Calculations on the (0001) surface of Mg3Zr4 in P63/m (12.4 Å film) with PBEsol yield a surface formation energy of 1.3 J/m^2.